Crystal & Case & Theory & Remark & Calculated E_gap (counting any defect levels) [eV] \\
\hline
polar orthorhombic (Pca21) HfO2 with Y on 6.25% of the cation sites and compensating vacancies on 1.56% of the O sites & (111) film at +3% biaxial strain, one quasi-random Hf30Y2O63 cell & DFT-r2SCAN & not checked against measurements & 4.08 \\
tetragonal (P42/nmc) HfO2 co-doped with La on 6.25% and Y on 6.25% of the cation sites, with compensating vacancies on 3.12% of the O sites & 0 GPa, Hf28La2Y2O62 quasirandom supercell, single configuration & DFT-HSE06 & not checked against measurements; the tetragonal cell is distorted, and is tetragonal only on average & 5.91 \\